DFT results

## beta-GeBr₄
r2SCAN+rVV10 results
enthalpy of formation: -0.7 eV/atom